DFT results

* amorphous InGaZnO4 (cooled at 270 K/ps), O atom (bonded to 1 In and 3 Zn; 2.79 Å from the defect) at an O vacancy holding one H (charge -1; as H on metal; the missing O was bonded to 2 In, 1 Ga and 1 Zn; nearest metals Ga at 1.8 Å, Zn at 1.9 Å, In at 2.3 Å, In at 3.5 Å and In at 3.6 Å): HSE06 on r2SCAN geometries (remark: such values missed their lab check; a learned potential made the glass; metals trap two of the electrons, and in HSE06 such forms are almost never as stable as charge +1; includes a lasting rearrangement of the glass; the sign means little, as η is near 1) ¹⁷O NMR quadrupolar coupling parameter C_Q -2.77 MHz